DFT results

cubic BN, pair made of a missing B atom and O on the N site, charge -1, spin 1/2, about Cs symmetry, nucleus: B with 4 N at 1.47 to 1.59 Å, 3.06 Å from the atom with the most spin, mean of 2 alike
functional: r2SCAN on HSE06 geometries
remark: in a test radical the isotropic part was over 25% off the all-electron value
¹¹B isotropic HFCC: -4.88 MHz
¹¹B anisotropic hyperfine constant b (A∥ = a + 2b): 0.75 MHz